Calculated properties

| formula | case | functional | remark | initial-state O 1s binding energy relative to the average for oxygen in the defect-free film [eV] | ΔEB(O 1s, initial state) with respect to the same site in the defect-free cell [eV] |
|---|---|---|---|---|---|
| amorphous InGaZnO4 | O atom (bonded to 3 In and 1 Zn; 3.49 Å from the defect) at interstitial H (charge -1; as a hydroxyl; nearest metals In at 2.6 Å, Zn at 2.6 Å, Ga at 2.7 Å, Ga at 2.8 Å and In at 3.0 Å) | r2SCAN | not checked against measurements; a learned potential made the glass; metals trap two of the electrons, and in HSE06 such forms are almost never as stable as charge +1; includes a lasting rearrangement of the glass; without the cell's charged background, about 0.2 eV higher per unit of positive charge; with the core hole its sign may differ | -0.27 | -0.14 |